* Na3 O6 Sb1 Zn2 in #12: r2SCAN lattice contribution to the thermal conductivity at 300 K, maximized over direction (Boltzmann equation, r2SCAN functional) 5.72 W/(m·K)
* Mg2Si in Fm-3m: fully quasi-harmonic phonons in HSE06 (with r2SCAN's k-mesh correction) HSE06 fully quasi-harmonic mean linear CTE at 300 K 14.6 ppm/K [expt.: linear thermal expansion coefficient 15.5 10⁻⁶/K]
* Cu6 La1 Pd6 in #71: r2SCAN total magnetic moment per atom 0.00 μB per atom
* In1 La2 N1(130) surface in #63: PBEsol surface energy per unit area 0.89 J/m2